Simulation summary

formula  case  theory  shortest Zn-Cu distance from the solute [Å]  Bader charge of the Zn solute [e]  Voronoi volume of the Zn solute [Å³]
Zn solute atom in the Σ7 (321)/[-111] symmetric tilt GB in face-centred cubic Cu  most stable site, one solute atom per 0.96 nm²  r2SCAN  2.49  0.31  13.5